Q: What does r²SCAN+rVV10 give for interstitial O in Sc4Bi3Te (Cmmm)?
A: The effective volume of one added oxygen atom is 8.5 Å^3 and the net cell magnetic moment change ΔM for one added O atom is 0.00 Bohr magnetons.

Task: estimate the r²SCAN result for interstitial O in Co10GaB3 (Fm-3m).
Answer: effective volume of one added oxygen atom 9.2 Å^3 and net cell magnetic moment change ΔM for one added O atom 2.39 Bohr magnetons

Task: estimate the r²SCAN result for interstitial O in MnP-type NiSi.
Answer: effective volume of one added oxygen atom 13.7 Å^3 and net cell magnetic moment change ΔM for one added O atom 0.00 Bohr magnetons

Task: estimate the r²SCAN result for interstitial O in GdScO2 (R-3m).
Answer: effective volume of one added oxygen atom 1.4 Å^3 and net cell magnetic moment change ΔM for one added O atom 0.56 Bohr magnetons

Q: What does r²SCAN give for interstitial O in Ni3Si2 (Cmcm)?
A: The effective volume of one added oxygen atom is 12.8 Å^3 and the net cell magnetic moment change ΔM for one added O atom is 0.00 Bohr magnetons.